compound; theory; work of separation [J/m^2]; shortest nearest-neighbor distance across the interface [Å]; interfacial dipole [eV]
I41/amd YVO4(110) on P63mc AlN(10-10); r2SCAN+rVV10; 1.88; 1.80; -0.414
CsAu(110)/Bi12GeO20(110); r2SCAN+rVV10; 0.880; 2.72; -1.45